Simulation summary

BeGa₂SiN₄ (Pc) by DFT (r2SCAN) -> atomic volume 10 Å³ per atom
Ti₂MnC₂H(111) slab (P4/nmm) by DFT (r2SCAN) -> surface formation energy 1.6 J/m2
GaS₂ (Cc) by r2SCAN+rVV10 -> atomic volume 22 Å³ per atom
Nb₈Si (C2/m) by DFT (r2SCAN) -> E_f -0.2 eV atom⁻¹